At the MACE-MPA-0 (machine-learned potential) level, ordered NiSn0.75Si0.25 (Pm, no. 6) ((010) biaxial strain, ε∥ = +3%, ε⊥ = 0) shows an energy relative to the unstrained cell of 16.13 meV/atom and a mean in-plane stress, positive in tension of 5.029 GPa.

At the GFN1-xTB (tight binding) level, ordered W0.5Mo0.5S2 (R3m, no. 160) (remark: doubtful: it relaxed to a cell whose proportions differ from the given one's by over 8%) shows a volume of 17.2 Å³/atom.

At the LDA level, Al2InN4Sc (I-4, no. 82) (biaxially strained by -2% in the (001) plane) shows a volume of 12.0 Å³/atom.

At the PBE level, CdHgSSe (R3m, no. 160) shows an energy of formation of -0.43 eV/atom.